Crystal  Space group  Method  V/N [Å³ per atom]
monoclinic CdCsI3  C2/m  HSE06  59.0